Simulation summary

HSE06-D3(BJ)//r2SCAN+rVV10 predicts that the reaction Si-O-H* + Sn(NMe2)4 → Si-O-Sn(NMe2)3* + HNMe2 (next cycle's ligand exchange; following O-H* + SiCl4 → O-SiCl3* + HCl and then O-SiCl3* + H2O → O-SiCl2(OH)* + HCl and then O-SiCl2(OH)* + H2O → O-SiCl(OH)2* + HCl and then O-SiCl(OH)2* + H2O → O-Si(OH)3* + HCl; the grafted Si is bonded to one O of the surface) on α-cristobalite SiO2(101) with 4.9 single silanols per nm² (1.63 nm² cell) has a theoretical thin-slab band gap with surface states for the starting surface of 7.65 eV, a highest occupied orbital energy E_HOMO of the unreacted slab (vacuum level at zero) of -8.90 eV, a lowest unoccupied energy level of the starting slab with respect to vacuum of -1.25 eV, a theoretical HOMO–LUMO gap of the thin slab at the TS (including surface states) of 4.54 eV, a theoretical thin-slab band gap with surface states for the product surface after any gaseous product has desorbed of 4.64 eV and an energy of the slab's highest occupied state with respect to vacuum after reaction and desorption of any gaseous byproduct of -5.96 eV.

HSE06 ΔSCF on r2SCAN+rVV10 geometries predicts that a surface F atom (bonded to Hf, and to Zr of the adsorbate; level with the adsorbate-free surface's top heavy atom) beside intact adsorbed ZrCp(NMe2)3 on fluorinated monoclinic HfO₂(1̄11) surface (18.3 F/nm²) (coverage 0.76 per nm²) (remark: its lab check passed, but had no case like this; the surface is metastable, as it has a lower form; partly dissociated, with a bond stretched by over 18%; a bond of the surface opens) has a F 1s BE (vs. E_vac of the adsorbate-free surface, one-point calibration to experiment) of 692.16 eV.